Task: estimate the the study of a defect (r²SCAN, against HSE06's band edges, with one trapped carrier's self-interaction removed) result for Si-site Al in Cd2Si3Se8 (No. 81).
Answer: energy of formation of the defect with the Fermi energy at the gap centre, in the growth limit that favours it 0.00 eV

Q: What does the study of a defect (r²SCAN, against HSE06's band edges) give for S-site P in trechmannite (AgAsS2)?
A: The energy of formation of the defect with the Fermi energy at the gap centre, in the growth limit that favours it is 1.58 eV.

Task: estimate the the study of a defect (r²SCAN, against HSE06's band edges) result for Li on Mg's site in Mg3ZnO4 (Pm-3m).
Answer: energy of formation of the defect with the Fermi energy at the gap centre, in the growth limit that favours it -0.62 eV

Task: estimate the the study of a defect (r²SCAN, against HSE06's band edges) result for an interstitial Cl atom in LuSc2SbO7 (No. 63).
Answer: energy of formation of the defect with the Fermi energy at the gap centre, in the growth limit that favours it 4.62 eV and interstitial incorporation energy of chlorine from its elemental phase, with the Fermi level at the centre of the band gap 3.42 eV

Task: estimate the the study of a defect (r²SCAN, against HSE06's band edges) result for an interstitial H atom in KBa5(BO3)3Te (No. 140).
Answer: energy of formation of the defect with the Fermi energy at the gap centre, in the growth limit that favours it 0.95 eV

Q: What does the study of a defect (r²SCAN, against HSE06's band edges) give for interstitial Cu in BeSiN2 (P41212)?
A: The energy of formation of the defect with the Fermi energy at the gap centre, in the growth limit that favours it is 4.78 eV and the interstitial incorporation energy of copper from its elemental phase, with the Fermi level at the centre of the band gap is 4.78 eV.

Task: estimate the the study of a defect (r²SCAN, against HSE06's band edges) result for N on O's site in calcium ferrite-type MgAl2O4 (Pnma).
Answer: energy of formation of the defect with the Fermi energy at the gap centre, in the growth limit that favours it 1.10 eV

Q: What does the study of a defect (r²SCAN, against HSE06's band edges, with one trapped carrier's self-interaction removed) give for Te-site Sb in ZnBe3Te4 (No. 31)?
A: The energy of formation of the defect with the Fermi energy at the gap centre, in the growth limit that favours it is 0.26 eV.

Task: estimate the the study of a defect (r²SCAN, against HSE06's band edges) result for an interstitial H atom in Ga3Al4SbAs4P2 (No. 44).
Answer: energy of formation of the defect with the Fermi energy at the gap centre, in the growth limit that favours it 1.41 eV

Task: estimate the the study of a defect (r²SCAN, against HSE06's band edges) result for interstitial H in InAlO3 (Pnma).
Answer: energy of formation of the defect with the Fermi energy at the gap centre, in the growth limit that favours it -0.25 eV

Q: What does the study of a defect (r²SCAN, against HSE06's band edges, with one trapped carrier's self-interaction removed) give for Ag-site Cd in NaAgCl2 (No. 166)?
A: The energy of formation of the defect with the Fermi energy at the gap centre, in the growth limit that favours it is 0.68 eV.

Task: estimate the the study of a defect (r²SCAN, against HSE06's band edges) result for Zn-site Mn in Zn5SbO7F (No. 8).
Answer: energy of formation of the defect with the Fermi energy at the gap centre, in the growth limit that favours it 0.20 eV

Q: What does the study of a defect (r²SCAN, against HSE06's band edges, with one trapped carrier's self-interaction removed) give for Sr-site Na in strontium gallium tantalate (No. 87)?
A: The energy of formation of the defect with the Fermi energy at the gap centre, in the growth limit that favours it is -0.34 eV.

Task: estimate the the study of a defect (r²SCAN, against HSE06's band edges) result for Si-site Ge in Al4Si2C5 (No. 14).
Answer: energy of formation of the defect with the Fermi energy at the gap centre, in the growth limit that favours it 1.02 eV

Q: What does the study of a defect (r²SCAN, against HSE06's band edges) give for an interstitial Cl atom in kyanite (Al2SiO5)?
A: The energy of formation of the defect with the Fermi energy at the gap centre, in the growth limit that favours it is 8.62 eV and the interstitial incorporation energy of chlorine from its elemental phase, with the Fermi level at the centre of the band gap is 7.42 eV.

Q: What does the study of a defect (r²SCAN+rVV10, against HSE06's band edges) give for Al-site Sc in delafossite silver aluminium oxide (No. 166)?
A: The energy of formation of the defect with the Fermi energy at the gap centre, in the growth limit that favours it is 0.89 eV.